When an O atom (bonded to 1 In, 2 Ga and 1 Zn; to 1 In and 2 Ga without the defect; 3.67 Å from the defect) at an O vacancy holding one H (charge -1; as H on metal; the missing O was bonded to 1 In, 1 Ga and 2 Zn; nearest metals Ga at 1.9 Å, Zn at 2.1 Å, In at 2.3 Å, Ga at 2.4 Å and Zn at 2.5 Å) in amorphous phase of InGaZnO4 (270 K/ps quench) is calculated with LAK on r2SCAN geometries (remark: such values missed their lab check; a learned potential made the glass; metals trap two of the electrons, and in HSE06 such forms are almost never as stable as charge +1), the oxygen-17 quadrupolar coupling C_Q is 2.03 MHz. We ran r2SCAN meta-GGA on an O atom (bonded to 3 Ga; 3.38 Å from the defect) at an O vacancy (charge 0; the missing O was bonded to 1 In and 2 Ga; nearest metals Ga at 1.6 Å, Ga at 1.7 Å, In at 2.0 Å, Ga at 3.0 Å and Ga at 3.3 Å) in a-InGaZnO (In:Ga:Zn = 1:4:1) (remark: such values missed their lab check; a learned potential made the glass) and found that its oxygen-17 quadrupolar coupling C_Q is 6.33 MHz and its electric field gradient asymmetry parameter is 0.17. When an O atom (bonded to 3 In and 1 Zn; 2.57 Å from the defect) at an O vacancy (charge +2; the missing O was bonded to 3 In and 1 Ga; nearest metals In at 2.3 Å, In at 2.3 Å, Ga at 2.5 Å, In at 2.6 Å and In at 3.4 Å) in a-InGaZnO (In:Ga:Zn = 5:1:3) is calculated with LAK on r2SCAN geometries (remark: such values missed their lab check; a learned potential made the glass), the oxygen-17 quadrupolar coupling C_Q is 3.93 MHz. When an O atom (bonded to 1 In and 3 Zn; 3.62 Å from the defect) at interstitial H (charge -1; as a hydroxyl; nearest metals Zn at 2.4 Å, Zn at 2.4 Å, Zn at 2.6 Å, Zn at 2.7 Å and In at 2.7 Å) in a-InGaZnO (In:Ga:Zn = 1:3:6) is calculated with r2SCAN meta-GGA (remark: such values missed their lab check; a learned potential made the glass; it may ionize in a larger cell; metals trap two of the electrons, and in HSE06 such forms are almost never as stable as charge +1), the oxygen-17 quadrupolar coupling C_Q is 2.70 MHz and the electric field gradient asymmetry parameter is 0.29. We ran LAK on r2SCAN geometries on an O atom (bonded to 1 Ga and 2 Zn at 1.84 to 1.92 Å) in non-crystalline Ga-Zn oxide of metal composition Ga:Zn = 1:2 (melt-quench model no. 1, without defects) (remark: such values missed their lab check; a learned potential made the glass) and found that its oxygen-17 quadrupolar coupling C_Q is 3.44 MHz. When an O atom (bonded to 2 In and 2 Zn; 3.70 Å from the defect) at an O vacancy (charge 0; the missing O was bonded to 1 In and 2 Ga; nearest metals Ga at 1.6 Å, Ga at 1.6 Å, In at 2.7 Å, Ga at 3.2 Å and Zn at 3.3 Å) in a-InGaZnO (In:Ga:Zn = 2:1:2) is calculated with r2SCAN meta-GGA (remark: such values missed their lab check; a learned potential made the glass), the oxygen-17 quadrupolar coupling C_Q is -3.26 MHz and the electric field gradient asymmetry parameter is 0.74. When an O atom (bonded to 3 Zn; 3.19 Å from the defect) at an O vacancy holding one H (charge -1; as H on metal; the missing O was bonded to 4 Zn; nearest metals Zn at 1.7 Å, Zn at 2.1 Å, Zn at 2.2 Å, Zn at 2.7 Å and Ga at 3.1 Å) in non-crystalline Ga-Zn oxide of metal composition Ga:Zn = 1:5 is calculated with HSE06 on r2SCAN geometries (remark: such values missed their lab check; a learned potential made the glass; it may ionize in a larger cell; metals trap two of the electrons, and in HSE06 such forms are almost never as stable as charge +1), the oxygen-17 quadrupolar coupling C_Q is 4.48 MHz. When an O atom (neighbours Ga at 1.83 Å (which has 4 O), In at 2.11 Å (6 O), In at 2.12 Å (5 O); 2.74 Å from the defect) at an O vacancy holding one H (charge +1; as H on metal; the missing O was bonded to 2 In and 1 Ga; nearest metals Ga at 1.7 Å, In at 2.1 Å, In at 2.8 Å, Ga at 3.1 Å and Ga at 3.2 Å) in non-crystalline In-Ga oxide of metal composition In:Ga = 1:1 is calculated with LAK on r2SCAN geometries (remark: such values missed their lab check; a learned potential made the glass; the sign means little, as η is near 1), the oxygen-17 quadrupolar coupling C_Q is -4.91 MHz and the electric field gradient asymmetry parameter is 0.87. We ran r2SCAN meta-GGA on an O atom (bonded to 2 In and 1 Zn; 2.80 Å from the defect) at interstitial H (charge -1; as a hydroxyl; nearest metals In at 2.4 Å, In at 2.5 Å, Ga at 2.6 Å, Zn at 2.7 Å and Zn at 2.8 Å) in a-InGaZnO (In:Ga:Zn = 3:1:2) (remark: such values missed their lab check; a learned potential made the glass; metals trap two of the electrons, and in HSE06 such forms are almost never as stable as charge +1) and found that its oxygen-17 quadrupolar coupling C_Q is 5.51 MHz and its electric field gradient asymmetry parameter is 0.41. When an O atom (bonded to 1 In and 3 Zn at 1.93 to 2.14 Å) in non-crystalline In-Zn oxide of metal composition In:Zn = 1:2 (melt-quench model no. 1, without defects) is calculated with r2SCAN with semicore states (remark: such values missed their lab check; a learned potential made the glass), the oxygen-17 quadrupolar coupling C_Q is -4.25 MHz. We ran r2SCAN with semicore states on an O atom (bonded to 1 In and 2 Zn at 1.87 to 2.10 Å) in a-InGaZnO (In:Ga:Zn = 2:2:1) (melt-quench model no. 7, without defects) (remark: such values missed their lab check; a learned potential made the glass) and found that its oxygen-17 quadrupolar coupling C_Q is 4.89 MHz. When an O atom (bonded to 4 Zn; 3.55 Å from the defect) at interstitial H (charge +1; as a hydroxyl; nearest metals Zn at 2.3 Å, Zn at 2.4 Å, Zn at 2.5 Å, Zn at 2.6 Å and Zn at 2.7 Å) in non-crystalline In-Zn oxide of metal composition In:Zn = 1:3 is calculated with r2SCAN meta-GGA (remark: such values missed their lab check; a learned potential made the glass), the oxygen-17 quadrupolar coupling C_Q is 2.18 MHz and the electric field gradient asymmetry parameter is 0.49. We ran HSE06 on r2SCAN geometries on an O atom (bonded to 3 In and 1 Zn at 2.08 to 2.20 Å) in amorphous In-Zn oxide (In:Zn = 5:1) (defect-free, quenched sample 2) (remark: such values missed their lab check; a learned potential made the glass) and found that its oxygen-17 quadrupolar coupling C_Q is 5.42 MHz. When an O atom (bonded to 2 In and 1 Ga; 2.68 Å from the defect) at interstitial H (charge -1; as a hydroxyl; nearest metals Zn at 2.3 Å, Zn at 2.4 Å, Ga at 2.5 Å, In at 2.7 Å and In at 3.0 Å) in a-InGaZnO (In:Ga:Zn = 1:2:1) is calculated with r2SCAN meta-GGA (remark: such values missed their lab check; a learned potential made the glass; metals trap two of the electrons, and in HSE06 such forms are almost never as stable as charge +1), the oxygen-17 quadrupolar coupling C_Q is 4.41 MHz and the electric field gradient asymmetry parameter is 0.04. When an O atom (bonded to 3 In and 1 Ga at 1.97 to 2.20 Å) in amorphous In-Ga-Zn oxide (In:Ga:Zn = 10:1:1) (defect-free, quenched sample 3) is calculated with HSE06 on r2SCAN geometries (remark: such values missed their lab check; a learned potential made the glass; the sign means little, as η is near 1), the oxygen-17 quadrupolar coupling C_Q is 1.60 MHz. We ran r2SCAN with semicore states on an O atom (bonded to 2 Ga and 1 Zn at 1.81 to 1.94 Å) in non-crystalline Ga-Zn oxide of metal composition Ga:Zn = 2:1 (melt-quench model no. 2, without defects) (remark: such values missed their lab check; a learned potential made the glass) and found that its oxygen-17 quadrupolar coupling C_Q is 5.23 MHz.